Crystal & Symmetry & Method & Remark & Result \\
\hline
LiPrSn2 & Cmcm & DFT-r2SCAN & 4f levels left out & calculated energy band gap 0.00 eV \\
CaScB$_{2}$O$_{6}$ & #148 & DFT-r2SCAN & - & single-crystal elastic constant C15 -7.4 GPa \\
VBaKS$_{4}$ & #11 & r2SCAN+rVV10 & - & effective mass of holes in the b direction 0.63 m_e; hole mass 14° off the a-axis 3.0 m_e; hole mass 14° off the ab-plane normal 17 m_e \\
C$_{8}$H$_{9}$BF$_{5}$NS & #2 & r2SCAN+rVV10 & - & volume 9.8 A^3/atom \\